First-principles data

[optB88-vdW//rev-vdW-DF2] reaction Ru(acac)* → Ru* + acac* on Al/Ru-terminated RuAl(110), acac: acetylacetonate (remark: the same calculation in rev-vdW-DF2 missed its lab check): intrinsic activation energy of the surface step, from the adsorbed reactant = 0.48 eV
[r²SCAN+rVV10//rev-vdW-DF2] cleavage of a bond to H in BH2N(C(CH3)(NCH3))(CH3)* forming BHN(C(CH3)(NCH3))(CH3)* and H* on ruthenium (0001) (remark: the same calculation in rev-vdW-DF2 missed its lab check; a lower, chelated state may have been missed): intrinsic activation energy of the surface step, from the adsorbed reactant = 0.15 eV
[rev-vdW-DF2] the reaction Si2H6* → 2 SiH3* on Mo(321) precovered with 6.3 Br per nm², 1.11 nm² cell (remark: this method missed its lab check on clean surfaces' barriers; an adsorbed state may be short-lived; it may split as it lands; the barrier may be far too high, as the path may not begin at the reactant's lowest pose; the layer rearranges into a higher form than its reference, and a lower one may exist; only an estimate, as no saddle converged): intrinsic activation energy of the surface step, from the adsorbed reactant = 0.89 eV
[RPBE//rev-vdW-DF2] SiH2I2* → SiH2I* + I* on Si-terminated TaSi2(10-12) with 6.5 I nm⁻² preadsorbed, periodic surface cell of 1.53 square nanometres (remark: the surface itself rearranges; an adsorbed state may be short-lived; it may split as it lands; the barrier may be far too high, as the path may not begin at the reactant's lowest pose; the layer rearranges into a higher form than its reference, and a lower one may exist; the search may have missed a lower arrangement of the layer; the reactant is unbound in this method, so this means little): intrinsic activation energy of the surface step, from the adsorbed reactant = 3.48 eV
[r²SCAN+rVV10//rev-vdW-DF2] reaction H2* → 2 H* on Ni-terminated δ-Ni2Si(100) (axes b < a < c) precovered with 11.5 H per nm², periodic surface cell of 1.05 square nanometres (remark: the same calculation in rev-vdW-DF2 missed its lab check on clean surfaces' barriers): intrinsic activation energy of the surface step, from the adsorbed reactant = 0.53 eV, E_TS − E(separately adsorbed products) = 0.11 eV, transition-state level on the energy profile, with the gas-phase reactant as zero = 0.12 eV, ΔE_TS relative to the clean surface (gas-phase reference for both) = 0.44 eV
[rev-vdW-DF2] reaction Rh(acac)(cod)* → Rh(CH3C(O)CHC(CH2)O)(cod)* + H* on Rh(111) precovered with 7.6 O per nm², 1.57 nm² cell, acac: acetylacetonate, cod: 1,5-cyclooctadiene (remark: this method missed its lab check on clean surfaces' barriers; the layer rearranges into a higher form than its reference, and a lower one may exist; the layer has a lower arrangement that the search missed; the search may have missed a lower arrangement of the layer): intrinsic activation energy of the surface step, from the adsorbed reactant = 0.81 eV
[optB88-vdW//rev-vdW-DF2] MoO2Br2* → MoO2Br* + Br* on Mo-precovered, Si-terminated Mo3Si(110) (17.7 Mo/nm²), periodic surface cell of 1.35 square nanometres (remark: the same calculation in rev-vdW-DF2 missed its lab check on clean surfaces' barriers; it may split as it lands): intrinsic activation energy of the surface step, from the adsorbed reactant = 0.04 eV
[optB88-vdW//rev-vdW-DF2] reaction Ti(N(CH3)2)4* → Ti(CH3NCH2)(N(CH3)2)3* + H* on Si/Ti-terminated Ti5Si3(0001) (remark: the same calculation in rev-vdW-DF2 missed its lab check; the program warned about an electronic state): intrinsic activation energy of the surface step, from the adsorbed reactant = 0.73 eV, transition-state level on the energy profile, with the gas-phase reactant as zero = -2.65 eV
[rev-vdW-DF2] elementary step SiI2OCH(CH2N(CH3)2)(CH3)* → SiI2* + dmap* on Ni/Si-terminated NiSi(010), axis setting b < a < c, dmap: 1-dimethylamino-2-propoxide (remark: this method missed its lab check; the surface itself rearranges): intrinsic activation energy of the surface step, from the adsorbed reactant = 0.41 eV
[r²SCAN+rVV10//rev-vdW-DF2] the reaction Ir(cod)(Cp)* → Ir(cyclo[CCH2CH2CHCHCH2CH2CH])(Cp)* + H* on Ir(211) precovered with 5.5 H per nm², 1.82 nm² cell, cod: 1,5-cyclooctadiene (remark: the same calculation in rev-vdW-DF2 missed its lab check on clean surfaces' barriers; an adsorbate's ring lies on the surface, and has nearly left its metal; the barrier may be far too high, as the path may not begin at the reactant's lowest pose): intrinsic activation energy of the surface step, from the adsorbed reactant = 0.59 eV
[r²SCAN+rVV10//rev-vdW-DF2] AlH(CH3)2Cl(ads) → AlH(CH3)2(ads) + Cl(ads) on Al-terminated NiAl(100) (remark: the same calculation in rev-vdW-DF2 missed its lab check; a bond is so stretched that an adsorbate may be little more than its pieces): intrinsic activation energy of the surface step, from the adsorbed reactant = 0.09 eV
[r²SCAN+rVV10//rev-vdW-DF2] elementary step CHCCHCHCC* → CCHCHCC* + CH* on the Al-terminated D0₂₃-ZrAl3(110) slab (remark: the same calculation in rev-vdW-DF2 missed its lab check): intrinsic activation energy of the surface step, from the adsorbed reactant = 1.13 eV
[rev-vdW-DF2] Nb(CH3)3Cl2* → Nb(CH3)3Cl* + Cl* on Si-terminated NbSi2(10-12) with 7.8 Cl nm⁻² preadsorbed, periodic surface cell of 1.53 square nanometres (remark: this method missed its lab check on clean surfaces' barriers; the surface itself rearranges; an adsorbed state may be short-lived; the layer has a lower arrangement that the search missed; the layer rearranges into a higher form than its reference, and a lower one may exist): intrinsic activation energy of the surface step, from the adsorbed reactant = 3.35 eV
[RPBE//rev-vdW-DF2] CH2* → CH* + H* on the Sc/Si-terminated ScSi(010) surface (lattice constants c < a < b): intrinsic activation energy of the surface step, from the adsorbed reactant = 1.00 eV
[rev-vdW-DF2] dissociation of adsorbed cyclo[C(CH3)(SiI3)CHCHCHCH] into adsorbed cyclo[C(CH3)(SiI2)CHCHCHCH] and adsorbed I on the Si-terminated ZrSi2(021) slab (axis convention c < a < b) (remark: this method missed its lab check): intrinsic activation energy of the surface step, from the adsorbed reactant = 0.21 eV, transition-state level on the energy profile, with the gas-phase reactant as zero = -1.06 eV
[optB88-vdW//rev-vdW-DF2] the reaction Al(iPr-amd)* → Al* + iPr-amd* on Al/Cu-terminated θ-CuAl2(101), iPr-amd: N,N'-diisopropylacetamidinate (remark: the same calculation in rev-vdW-DF2 missed its lab check; the saddle has no imaginary mode on a rigid slab; the surface itself rearranges): intrinsic activation energy of the surface step, from the adsorbed reactant = 0.54 eV
[r²SCAN+rVV10//rev-vdW-DF2] Si3H8* → SiH3SiH2SiH2* + H* on O-precovered, Si-terminated tetragonal WSi2(112) (12.9 O/nm²), periodic surface cell of 1.24 square nanometres (remark: the same calculation in rev-vdW-DF2 missed its lab check on clean surfaces' barriers; the surface itself rearranges; it may split as it lands; may include a further rebuilding of the surface): intrinsic activation energy of the surface step, from the adsorbed reactant = 1.17 eV
[r²SCAN+rVV10//rev-vdW-DF2] the reaction TaI2* → TaI* + I* on Al-terminated Al3Ta(110) precovered with 17.2 Al per nm², 1.4 nm² cell (remark: the same calculation in rev-vdW-DF2 missed its lab check on clean surfaces' barriers; the surface itself rearranges; an adsorbed state may be short-lived; the top lies below the separated reactants or products): intrinsic activation energy of the surface step, from the adsorbed reactant = 0.19 eV
[optB88-vdW//rev-vdW-DF2] CH3CCH* → CH3CC* + H*, Al/Cu-terminated η2-CuAl(001), axes b < c < a (remark: the same calculation in rev-vdW-DF2 missed its lab check): intrinsic activation energy of the surface step, from the adsorbed reactant = 1.65 eV, transition-state level on the energy profile, with the gas-phase reactant as zero = -0.42 eV
[optB88-vdW//rev-vdW-DF2] elementary step cyclo[CH(CH3)CH2N(CH3)2SiO]* → SiN(CH2CH(CH3)(O))(CH3)2* on the Ni(111) surface (remark: the same calculation in rev-vdW-DF2 missed its lab check): intrinsic activation energy of the surface step, from the adsorbed reactant = 1.34 eV
[optB88-vdW//rev-vdW-DF2] SiH2I2* → SiH2I* + I* on Cl-precovered, Si-terminated CoSi2(111) (9.0 Cl/nm²), periodic surface cell of 1.12 square nanometres (remark: the same calculation in rev-vdW-DF2 missed its lab check on clean surfaces' barriers; the surface itself rearranges; may include a further rebuilding of the surface; only an estimate, as no saddle converged): intrinsic activation energy of the surface step, from the adsorbed reactant = 2.70 eV, transition-state level on the energy profile, with the gas-phase reactant as zero = 2.17 eV, ΔE_TS relative to the clean surface (gas-phase reference for both) = 2.34 eV
[RPBE//rev-vdW-DF2] reaction Al(CH3CH(CH2)CH3)3* → Al(CH3CH(CH2)CH3)2* + CH3CH(CH2)CH3* on Al/Sc-terminated Al3Sc(111) precovered with 2.0 (MeCp) per nm², periodic surface cell of 2.03 square nanometres (remark: the surface itself rearranges; the reactant is unbound in this method, so this means little): intrinsic activation energy of the surface step, from the adsorbed reactant = 0.39 eV
[rev-vdW-DF2] the reaction SiI2OH* → SiI2* + OH* on Mo/Si-terminated tetragonal MoSi2(110) (remark: this method missed its lab check): intrinsic activation energy of the surface step, from the adsorbed reactant = 1.05 eV
[RPBE//rev-vdW-DF2] reaction CoO(iPr-amd)* → Co(iPr-amd)* + O* on Co(0001), iPr-amd: N,N'-diisopropylacetamidinate (remark: the barrier may be far too high, as the path may not begin at the reactant's lowest pose): intrinsic activation energy of the surface step, from the adsorbed reactant = 0.35 eV